According to MACE-MPA-0+D3(BJ) (machine-learned potential), an ultrathin sheet of MgCdCl4 [P2/c, no. 13] (layer number N = 1) has an E_f of -1.64 eV atom⁻¹.